First-principles data

[DFT (r2SCAN)] tetragonal magnesium difluoride, Bi_Mg: distance from the Bi atom to its nearest neighbour, F (charge 0) = 2.27 Å, displacement of the Bi atom from the lattice site (charge 0) = 0.01 Å, distance from the Bi atom to its nearest neighbour, F (charge -1) = 2.27 Å, displacement of the Bi atom from the lattice site (charge -1) = 0.05 Å, distance from the Bi atom to its nearest neighbour, F (charge -2) = 2.30 Å, displacement of the Bi atom from the lattice site (charge -2) = 0.85 Å